the gas-phase dissociation GaMe3(C2H4) → GaMe2(C2H4) + CH3 by ωB97M-V//ωB97X-D3(BJ) (remark: not checked against measurements) => bond dissociation energy (BDE) at 0 K 2.76 eV
unimolecular gas-phase decomposition of Sb(SH) to Sb + SH by PBE0-D3(BJ)//ωB97X-D3(BJ) (remark: not checked against measurements) => bond dissociation energy (BDE) at 0 K 2.45 eV
unimolecular decomposition of CrOBr(g) to CrO(g) and Br(g) by CCSD(T)//ωB97X-D3(BJ) (remark: not checked against measurements; some of this molecule's thresholds have a large triples correction) => bond dissociation energy (BDE) at 0 K 3.86 eV
the gas-phase dissociation MnBr(CO)3 → Mn(CO)3 + Br by PBE0-D3(BJ)//ωB97X-D3(BJ) (remark: not checked against measurements) => bond dissociation energy (BDE) at 0 K 3.37 eV
the gas-phase dissociation MoCp(NO) → Mo(NO) + Cp by r²SCAN-D4//ωB97X-D3(BJ) (remark: not checked against measurements; a ground state's spin is unsure) => bond dissociation energy (BDE) at 0 K 3.41 eV
gas-phase diatomic LaBr dissociating to La + Br by PBE0-D3(BJ)//ωB97X-D3(BJ) (remark: not checked against measurements; includes a large, rough spin-orbit shift; a ground state's spin is unsure; an atom's spin-orbit lowering may be too small) => bond dissociation energy (BDE) at 0 K 4.46 eV
the gas-phase dissociation Mo(O)H2 → MoH2 + O by ωB97M-V//ωB97X-D3(BJ) (remark: not checked against measurements) => bond dissociation energy (BDE) at 0 K 6.34 eV
gas-phase dissociation ZrCp2Me → ZrCp2 + CH3 by ωB97M-V//ωB97X-D3(BJ) (remark: not checked against measurements) => bond dissociation energy (BDE) at 0 K 2.96 eV
unimolecular decomposition of NbI5(g) to NbI4(g) and I(g) by B2GP-PLYP-D3(BJ)//ωB97X-D3(BJ) (remark: not checked against measurements) => bond dissociation energy (BDE) at 0 K 1.75 eV
gas-phase dissociation AsH2(NHtBu) → AsH(NHtBu) + H by CCSD(T)//ωB97X-D3(BJ) (remark: not checked against measurements) => bond dissociation energy (BDE) at 0 K 2.87 eV
unimolecular decomposition of ReOF4(g) to ReF4(g) and O(g) by PBE0-D3(BJ)//ωB97X-D3(BJ) (remark: not checked against measurements) => bond dissociation energy (BDE) at 0 K 6.11 eV
gas-phase dissociation SbH2(NEtMe) → SbH2 + NEtMe by PBE0-D3(BJ)//ωB97X-D3(BJ) (remark: not checked against measurements) => bond dissociation energy (BDE) at 0 K 1.91 eV
the gas-phase dissociation BrF3 → BrF2 + F by PBE0-D3(BJ)//ωB97X-D3(BJ) (remark: not checked against measurements) => bond dissociation energy (BDE) at 0 K 2.25 eV
the gas-phase dissociation InCl2(NSi2H6) → InCl2 + NSi2H6 by B2GP-PLYP-D3(BJ)//ωB97X-D3(BJ) (remark: not checked against measurements) => bond dissociation energy (BDE) at 0 K 3.34 eV
gas-phase dissociation Al(hfac) → Al + hfac, hfac: hexafluoroacetylacetonato by r²SCAN-D4//ωB97X-D3(BJ) (remark: not checked against measurements) => bond dissociation energy (BDE) at 0 K 5.18 eV
unimolecular decomposition of MoClI(g) to MoI(g) and Cl(g) by ωB97M-V//ωB97X-D3(BJ) (remark: not checked against measurements) => bond dissociation energy (BDE) at 0 K 3.84 eV
gas-phase dissociation LaCl3(NCMe) → LaCl2(NCMe) + Cl, NCMe: acetonitrile by PBE0-D3(BJ)//ωB97X-D3(BJ) (remark: not checked against measurements) => bond dissociation energy (BDE) at 0 K 4.91 eV
unimolecular decomposition of CClBrI2(g) to CClBrI(g) and I(g) by ωB97M-V//ωB97X-D3(BJ) (remark: not checked against measurements) => bond dissociation energy (BDE) at 0 K 1.57 eV
unimolecular gas-phase decomposition of V(SH) to V + SH by CCSD(T)//ωB97X-D3(BJ) (remark: not checked against measurements; a ground state's spin is unsure) => bond dissociation energy (BDE) at 0 K 3.05 eV
the gas-phase dissociation Me2SO2 → CH3SO2CH2 + H, parent molecule: dimethyl sulfone by PBE0-D3(BJ)//ωB97X-D3(BJ) (remark: not checked against measurements) => bond dissociation energy (BDE) at 0 K 4.30 eV
gas-phase dissociation BCl2(dmp) → BCl(dmp) + Cl, dmp: 3-dimethylaminopropyl by B2GP-PLYP-D3(BJ)//ωB97X-D3(BJ) (remark: not checked against measurements) => bond dissociation energy (BDE) at 0 K 5.03 eV
the gas-phase dissociation Rh(Me-amd)(CO) → Rh(Me-amd) + CO, Me-amd: N,N'-dimethylacetamidinato by ωB97M-V//ωB97X-D3(BJ) (remark: not checked against measurements; far from the other functionals; a ground state's spin is unsure) => bond dissociation energy (BDE) at 0 K 2.15 eV
gas-phase dissociation Zn(EtCp)2 → Zn(EtCp) + EtCp by ωB97M-V//ωB97X-D3(BJ) (remark: not checked against measurements) => bond dissociation energy (BDE) at 0 K 2.55 eV
reaction HfO(OH)2(g) → HfO(OH)(g) + OH(g) by r²SCAN-D4//ωB97X-D3(BJ) (remark: not checked against measurements) => bond dissociation energy (BDE) at 0 K 5.03 eV
unimolecular decomposition of SiH2Br2(g) to SiH2Br(g) and Br(g) by PBE0-D3(BJ)//ωB97X-D3(BJ) (remark: not checked against measurements) => bond dissociation energy (BDE) at 0 K 3.86 eV
unimolecular decomposition of SeHBr(g) to SeH(g) and Br(g) by r²SCAN-D4//ωB97X-D3(BJ) (remark: not checked against measurements) => bond dissociation energy (BDE) at 0 K 2.15 eV
gas-phase dissociation ZrCpBr → ZrBr + Cp by CCSD(T)//ωB97X-D3(BJ) (remark: not checked against measurements; a ground state's spin is unsure) => bond dissociation energy (BDE) at 0 K 5.24 eV
gas-phase dissociation PhPO3H2 → C6H6O3P (SMILES [O]P(=O)(O)c1ccccc1) + H, parent molecule: phenylphosphonic acid by PBE0-D3(BJ)//ωB97X-D3(BJ) (remark: not checked against measurements) => bond dissociation energy (BDE) at 0 K 4.59 eV
gas-phase dissociation CMe2 → CMe + CH3 by B2GP-PLYP-D3(BJ)//ωB97X-D3(BJ) (remark: not checked against measurements; a ground state's spin is unsure) => bond dissociation energy (BDE) at 0 K 3.43 eV
the gas-phase dissociation SiF3(NHtBu) → SiF3 + NHtBu by B2GP-PLYP-D3(BJ)//ωB97X-D3(BJ) (remark: not checked against measurements) => bond dissociation energy (BDE) at 0 K 4.85 eV
gas-phase dissociation HfMe4 → HfMe3 + CH3 by B2GP-PLYP-D3(BJ)//ωB97X-D3(BJ) (remark: not checked against measurements) => bond dissociation energy (BDE) at 0 K 3.50 eV
gas-phase dissociation SiF3(OiPr) → SiF2(OiPr) + F by B2GP-PLYP-D3(BJ)//ωB97X-D3(BJ) (remark: not checked against measurements) => bond dissociation energy (BDE) at 0 K 6.98 eV